At the transition-state theory on optB88-vdW//r2SCAN+rVV10 (no better than guessing on published processes) level, the initial uptake of tricarbonyl(2,3-dimethylbutadiene)ruthenium with no inhibitor on bare Ru(0001) versus hydroxylated hexagonal La2O3(0001), with 10.0 OH per nm² (precursor at 10 Pa) (remark: r2SCAN+rVV10 missed its lab check on sticking probabilities; first steps on ideal surfaces, not a film's selectivity; the limits are for a further step that takes 1 s or no time; the slab has a lower form; this approach missed its lab check on selectivity; uptake on Ru(0001) may be too high) shows a lower limit of log10 of the uptake rate on Ru(0001) over that on La2O3 (150 °C) of 3.5, a lower limit of log10 of the uptake rate on Ru(0001) over that on La2O3 (250 °C) of 4.1, a lower limit of log10 of the uptake rate on Ru(0001) over that on La2O3 (350 °C) of 4.4, a upper limit of log10 of the uptake rate on Ru(0001) over that on La2O3 (150 °C) of 7.0, a upper limit of log10 of the uptake rate on Ru(0001) over that on La2O3 (250 °C) of 9.6 and a upper limit of log10 of the uptake rate on Ru(0001) over that on La2O3 (350 °C) of 9.8.